1. monoclinic La3Ni2Zn4 (C2/m): DFT-r2SCAN L* value 82, a* value 2, b* coordinate in CIELAB colour space -1, chroma (C*ab) 2
2. hexagonal LaNiAs (P6_3/mmc): DFT-r2SCAN L* value 73, a* value -1, b* coordinate in CIELAB colour space 6, chroma (C*ab) 6
3. orthorhombic Ir2Pt (Immm): DFT-r2SCAN L* value 89, a* value 0.00, b* coordinate in CIELAB colour space 0.00, chroma (C*ab) 0.00
4. orthorhombic La3Ag3Zn8 (Immm): DFT-r2SCAN L* value 84, a* value 0.00, b* coordinate in CIELAB colour space 2, chroma (C*ab) 2